{"formula": "lutetium scandium nitride LuSc2N3", "sg": "P-3m1", "case": "(10-10) facet, 11.2 Å slab", "xc": "DFT-PBEsol", "surface energy γ [J/m^2]": 3.4}
{"formula": "magnesium cadmium zinc oxide MgCdZn4O6", "sg": "Cm", "case": "(010) facet, 10.0 Å slab", "xc": "DFT-PBE", "surface energy γ [J/m^2]": 0.8}
{"formula": "orthorhombic NiGe(010) slab", "case": "3.4 Å slab", "xc": "PET-OMat-S (machine-learned potential)", "surface energy γ [J/m^2]": 1.1}
{"formula": "wurtzite AlN(10-10) slab", "case": "10.8 Å slab", "xc": "PET-OMAD-S (machine-learned potential)", "surface energy γ [J/m^2]": 2.3}